Simulation summary

According to r2SCAN ΔSCF on r2SCAN+rVV10 geometries, a C atom (in C3H7O; bonded to H, O and 2 C) of reacted iPrOH (split into C3H7O (on Si) and H (on O)) on dried amorphous SiO2, with strained, exposed Si and 1.4 free OH per nm² (coverage 0.69 per nm²) (remark: its lab check passed, but had no case like this; one small patch, and a learned potential made the glass; the surface is metastable, as it has a lower form; other products may be lower) has a C 1s core-level binding energy (CLBE, from the surface's pre-adsorption vacuum level, aligned to one measured peak) of 292.55 eV.